Calculated properties

Calculations on a vacancy of Ga next to a vacancy of Sb in zinc-blende GaSb (F-43m) (charge -2, atom: Sb with 3 Ga at 2.64 Å, 2.3 Å from the defect) with PBEsol ΔSCF on r²SCAN geometries (remark: such values missed their lab check, which had only other elements; one k-point can split like atoms by about 0.3 eV) yield a core-level Sb 3d binding-energy shift (relative to the perfect crystal) of -0.87 eV.